Within r²SCAN (on a learned potential's structures, which DFT didn't relax again where its forces were small, with any size correction from that potential's own relaxations), rhombohedral FLaO (No. 166) (ion: F, by: vacancy, directions: 1) is found to have a migration barrier for vacancy-mediated F diffusion of 0.31 eV.
Cu2PbS4Si (No. 121) was studied in r2SCAN meta-GGA, where its ΔE_f equals -0.55 eV atom⁻¹.